DFT results

According to r2SCAN+SOC, Cu12 Nb1 Ti2 in I4/m (under 15 GPa) has an electronic DOS in a window of about ±0.4 eV centered on the Fermi energy of 0.496 states/eV per atom.